Computed values

| Formula | Symmetry | Case | Method | Remark | Result |
|---|---|---|---|---|---|
| InSb-IV | Cmcm | neutral In vacancy (site 2 of 2), 24-atom cell, In-rich | BLYP | doubtful: it includes the strain energy of another functional's geometry | formation enthalpy -0.29 eV |
| In₂NAs(112̄0) | P3m1 | 7.7 Å thick | PBE+D4 | - | conduction band minimum below the vacuum level 4.48 eV |